First-principles data

GeHf2O8Zr in Amm2; AM05; computed smallest direct gap: 2.571 eV
KS2Y in R-3m; GGA-PBE; density: 3.047 g/cm³; mean distance to the nearest neighbour: 2.880 Å; lattice constant a: 4.052 Å; lattice constant c: 22.10 Å; mean distance from the K site to its 6 nearest neighbours: 3.211 Å [lab value: a = 4.022, c = 21.85 Å (α-NaFeO2 type)]
Al7In in P4/mmm; PET-OMAD-S (machine-learned potential); bulk modulus: 73 GPa
LuScO2Br2 in P4mm, -3.6% biaxial strain in the (001) plane, other dimensions held; PBE+D3(BJ); lowest optical phonon at the zone centre (negative if imaginary): 66.01 cm⁻¹; mean electronic relative permittivity: 4.707; long-wavelength refractive index (mean over directions): 2.170; birefringence (extraordinary less ordinary index): -0.180